{"formula": "ZrAl₈C₇(0001) surface", "sg": "R3̄m", "case": "sites: 1", "xc": "RPA, on RPBE's structures", "chlorine adsorption energy in the random phase approximation [eV]": -0.31}
{"formula": "TaW7", "sg": "Im-3m", "case": "(110) surface, sites: 1", "xc": "RPA, on RPBE's structures", "chlorine adsorption energy in the random phase approximation [eV]": -2.09}